Task: estimate the r2SCAN+rVV10 result for one Sn adatom on free-standing monolayer 1H-MoS₂ with a 21.8° pentagon/heptagon tilt grain boundary (Mo-Mo bonded) (adsorbed state, relaxed) (remark: this method missed its lab check).
Answer: distance of the atom from the monolayer mid-plane 2.69 Å

Task: estimate the CCSD(T)//ωB97X-D3(BJ) result for electron-impact cracking of SiCl₃(OSiH₃) gas to SiCl₃⁺ + SiH₃O + 2e⁻ (remark: not checked against measurements).
Answer: thermochemical reaction threshold ΔE(0 K) 13.73 eV

Q: What does transition-state theory on rev-vdW-DF2//r2SCAN+rVV10 give for the reaction OH* + ethanedithiol → C2H5S2* + H2O (ethanedithiol = 1,2-ethanedithiol) on amorphous HfO₂ with 6.7 OH/nm² (in-plane cell area 1.19 nm², pressure of the gas 10 Pa) (remark: this method missed its lab check on sticking probabilities; a lower path may exist; one patch of a glass that a learned potential made; the product isn't quite the equation's)?
A: The log10(r_net / s⁻¹) per site at 150 °C, competing reactions neglected is 3.6, the log10(r_net / s⁻¹) per site at 250 °C, competing reactions neglected is 3.2, the log10(r_net / s⁻¹) per site at 350 °C, competing reactions neglected is 2.7 and the log10(r_net / s⁻¹) per site at 450 °C, competing reactions neglected is 2.3.

Q: What does optB88-vdW//r2SCAN+rVV10 give for the reaction Et2S → C4H9S* + H* (by C-H scission; Et2S = diethyl sulfide) on bare Mo(110) (1.12 nm² cell) (remark: r2SCAN+rVV10 missed its lab check on barriers)?
A: The barrier height measured from the adsorbed state is 0.70 eV and the apparent barrier (transition state vs. separated reactants) is -1.40 eV.

Q: What does HSE06 give for a Si dangling bond (backed by three C) near the interface of Al2O3 on 4H-SiC(0001) (0.8 Å into the 4H-SiC from interface 1, the Si face, (0001), of 4H-SiC against Al2O3, total charge +1, reaction: Si-H + H in a bond of the channel → bare Si + H2) (remark: one path at one site in one model; an end point may not be fully relaxed; the path dips below its end; this method missed its lab check)?
A: The energy of the final state relative to the neutral dangling bond alone, H2 in the gas and a hole at the valence edge of 4H-SiC is -1.74 eV.

Task: estimate the r2SCAN result for a Zr vacancy in Al₃Zr₄ in P6/mmm (Zr(2d) site).
Answer: ΔV_rel, 189-site supercell -3.6 Å^3 and shortest vacancy–Zr distance 3.13 Å

Q: What does RPBE-D3//r2SCAN+rVV10 give for BH₃ adsorption on Si(100)-2×1 with a single H on each atom of every dimer (molecular adsorption, coverage 0.85 nm⁻²) (remark: not checked against measurements)?
A: The adsorption energy E_ads, with ½ E(B₂H₆) as the adsorbate reference is 0.23 eV.

Q: What does HSE06 ΔSCF on r2SCAN+rVV10 geometries give for a C atom (in a molecule with no bond to the surface; bonded to 2 C and N) of intact adsorbed aniline on hydroxylated α-Al₂O₃(0001) slab carrying 15.3 bridging OH groups per square nanometer of surface (adsorbed at an areal density of 0.73/nm²) (remark: not checked against measurements)?
A: The C 1s BE shift from C bonded to N and 2 C in aniline vapor is -0.61 eV.

Q: What does r2SCAN give for Ga substituting for Hf complexed with Si substituting for Hf in HZO in Pc (polar orthorhombic phase, alternating Hf/Zr (001) layers, charge state -1) (remark: such values missed their lab check)?
A: The O 1s binding energy shift relative to defect-free bulk in the initial-state approximation (single atom 4.7 Å from the defect centre) is -0.69 eV.

Q: What does r2SCAN+rVV10 on rescaled r2SCAN geometries give for vacancy-trapped nitrogen in ruthenium in P6₃/mmc (remark: not checked against measurements)?
A: The log10 of the vacancy concentration per host atom required to trap 50% of the N at 100 °C is -18.0, the log10 of the vacancy concentration per host atom required to trap 50% of the N at 400 °C is -10.2 and the log10 of the vacancy concentration per host atom required to trap 50% of the N at 800 °C is -6.5.

Task: estimate the transition-state theory with Eckart tunneling on r2SCAN-D4//ωB97X-D3(BJ) result for the gas-phase protolysis AlH(CH3)2 + H2O2 → Al(CH3)2(OOH) + H2 (remark: the same calculation in ωB97M-V missed its lab check on rates; overstated, as the saddle lies below the reactants).
Answer: log10(k∞/cm³ molecule⁻¹ s⁻¹) at 100 °C -9.4, log10(k∞/cm³ molecule⁻¹ s⁻¹) at 200 °C -9.8, log10(k∞/cm³ molecule⁻¹ s⁻¹) at 300 °C -10.4 and log10(k∞/cm³ molecule⁻¹ s⁻¹) at 400 °C -10.8

Q: What does PBE0-D3(BJ) give for the gas-phase reaction LaCl2(OH) → LaCl2 + OH?
A: The La-O bond distance to the departing ligand in the reactant complex is 2.085 Å, the sum of Wiberg-Mayer bond orders to the leaving ligand is 1.15, the relaxed force constant of the breaking bond is 286 N/m, the QTAIM charge of the leaving ligand in the reactant is -0.68 e and the De to unrelaxed fragments is 535 kJ/mol.